Calculated properties

TiRu2CN2 [P-3m1, no. 164]; PET-OMAD-S (machine-learned potential) (remark: without LO-TO splitting); highest phonon wavenumber at q = 0 (without LO–TO splitting) 525 1/cm